{"compound": "Cs2LiTiF6", "space_group": "C2/m", "method": "r2SCAN+U", "electron DOS effective mass [m_e]": 23, "effective density of states in the conduction band at 300 K [cm^-3]": 2.7e+21, "energy of the next same-spin conduction band above the lowest conduction band [eV]": 0.02, "separation between Ec↑ and Ec↓ [eV]": 0.64, "density-of-states mass md* for holes [m_e]": 17, "valence band effective density of states Nv at 300 K [cm^-3]": 1.8e+21}